Calculated properties

4H-SiC, +1.5% biaxial (0001) strain at constant perpendicular cell length
functional: GGA-PBE
average nearest-neighbor distance ⟨dNN⟩: 1.908 Å
minimum first-shell coordination distance d_min of C: 1.905 Å
longest C bond length in the first coordination shell: 1.919 Å

InGaAl3P5 in Imm2, on the lattice of InGaAl3As5
functional: GGA-PBEsol
average nearest-neighbor distance ⟨dNN⟩: 2.478 Å
⟨dNN⟩ (P site, 4-fold coordination): 2.494 Å